At the r²SCAN with semicore states level, an In atom (bonded to 5 O at 2.06 to 2.25 Å) in In-Ga-O in the amorphous phase (In:Ga at. ratio 3:1) (undefected host, quenched structure no. 6) (remark: such values missed their lab check, which had only other elements; a learned potential made the glass) shows a ¹¹⁵In quadrupole coupling C_Q (eQV_zz/h) of 254 MHz.